Calculated properties

| formula | case | method | remark | barrier to jump into a neighbouring Mo vacancy [eV] |
|---|---|---|---|---|
| substitutional beryllium on an molybdenum site in a-MoN | mean value over the sites sampled | RPBE on r²SCAN geometries | not checked against measurements; a learned potential made the glass; other atoms move most in some hops; sites were chosen for an easy hop of the host's atom | 0.60 |
| substitutional platinum on an molybdenum site in a-MoN | mean value over the sites sampled | RPBE on r²SCAN geometries | not checked against measurements; a learned potential made the glass; sites were chosen for an easy hop of the host's atom | 0.59 |